{"formula": "dimerized silicon (100)-(2×1) with one Si–H bond per dimer atom", "case": "reaction Si-H* + SiH3(NMe2) → Si-SiH3* + HNMe2 (ligand exchange on a hydrogen-ended surface), 1.18 nm² surface cell", "xc": "HSE06-D3(BJ)//r2SCAN+rVV10", "remark": "its k-points omit Γ, so the gap may be too wide", "lowest unoccupied eigenvalue of the final-state slab (E_vac = 0, any gas-phase product removed) [eV]": -3.39}
{"formula": "Si₀.₅Ge₀.₅(100)-2×1 with one H saturating the dangling bond of each dimer atom", "case": "etch step (*GeH)(*Si)2Si(OH) + H2O(g) + H2O(g) → (*GeH)(*Si)Si(OH)2 + *SiH + H2O(g) (H2O breaking the Si-Si back bond, with a second H2O as the proton's relay), reacting Si initially bonded to O (1.66 Å), Si (2.35 Å), Si (2.36 Å) and Ge (2.47 Å), breaking the 2.36 Å bond, cell area 1.22 nm²", "xc": "HSE06-D3(BJ)//r2SCAN+rVV10", "remark": "its k-points omit Γ, so the gap may be too wide; one random arrangement of the alloy", "lowest unoccupied orbital energy ε_LUMO of the slab relative to E_vac (post-step, any volatile product removed) [eV]": -3.05}
{"formula": "amorphous SiO₂ surface bearing 1.4 free OH groups per square nanometer", "case": "etch step (*O)SiF3 + HF(g) → *OH + SiF4(g) (HF breaking the last Si-O back bond; once the site has reacted with 2 HF), Si center with bond distances of 1.56, 1.57 and 1.58 Å to F and 1.59 Å to O before reaction, 1.59 Å bond cleaved, 1.45 nm² simulation cell", "xc": "HSE06-D3(BJ)//r2SCAN+rVV10", "remark": "one patch of a glass that a learned potential made; one site of one small amorphous model; the surface is metastable, as it has a lower form", "lowest unoccupied orbital energy ε_LUMO of the slab relative to E_vac (post-step, any volatile product removed) [eV]": -1.63}
{"formula": "β-Si₃N₄(0001) with 6.0 × 10¹⁴ OH/cm² and 6.0 × 10¹⁴ NH/cm²", "case": "etch step (*N)SiF3 + HF(g) + H2O(g) → *NH + H2O(g) + SiF4(g) (HF breaking the last Si-N back bond, with H2O as the proton's relay; once the site has reacted with 2 HF), 1.50 nm² supercell", "xc": "r2SCAN+rVV10", "remark": "one edge is a state of the slab's back; the reference surface relaxed to a lower form; the surface is metastable, as it has a lower form", "position of the slab's lowest empty level prior to reaction, with the vacuum level set to zero [eV]": -2.12}